OFR2 predicts that S replacing N (site 1 of 2) in In4N2PAs [P1] (1/8 substitution) (remark: doubtful: it includes the strain energy of another functional's geometry) has a substitution energy of -2.0 eV. r²SCAN+SOC gives Zr replacing Ti (13-fold site) in In3Ti9O2 [P-3m1] (1/18 substitution) a substitution energy of 0.1 eV. optPBE-vdW gives In replacing Al in Al3NiTa2 [R-3m] (1/12 substitution) a substitution energy of 1.8 eV. DFT (r2SCAN) gives Au substituting for Co (site 3 of 3) in RuCoAl2 [P4mm] (1 in 12) a substitution energy of 0.2 eV.